r²SCAN on r²SCAN+rVV10 geometries predicts that a surface Hf atom (bonded to 6 O, and to N of the adsorbate; 1.5 Å below the adsorbate-free surface's top heavy atom) beside intact adsorbed SiMe3(NMe2) on hydroxylated (-111) surface of monoclinic HfO2 with 2.3 terminal and 2.3 bridging OH groups per nm² (θ = 0.76 nm⁻²) has a Bader charge on Hf in the ground state of 2.66 e and a net Bader charge of the core-ionized hafnium atom, core-hole charge included of 2.78 e.